| Formula | Symmetry | Functional | Average volume per atom [Å3/atom] |
|---|---|---|---|
| orthorhombic Mn4TlAl | No. 65 | HSE06 hybrid DFT | 12.7 |